Computed values

SOGGA predicts that an In$_{\mathrm{Sr}}$ center in Sr$_{2}$Cu$_{3}$O$_{5}$ [Cmmm, orthorhombic] (1 in 8) has a mean density of states in a window of roughly ±0.4 eV centred on E$_{F}$ of 0.268 states/eV per atom. r2SCAN gives ZrCo6Si6 [P6/mmm] (remark: doubtful: it includes the strain energy of another functional's geometry) a formation energy of -0.47 eV/atom.